Formula; Theory; Remark; Reaction energy for separately adsorbed reactants and products [eV]
Al(CH3)3I* → Al(CH3)3* + I* on η2-CuAl(001) (Al/Cu-terminated, axis convention b < c < a); optB88-vdW//rev-vdW-DF2; this method puts whole depositions too far uphill; -0.38
cyclo[CCCH2CHCHCHCHCH2]* dissociating to cyclo[CCCH2CHCHCHCHCH]* + H* on the θ-phase CuAl2(101) surface with Al/Cu termination; r2SCAN+rVV10//rev-vdW-DF2; not checked against measurements; -0.33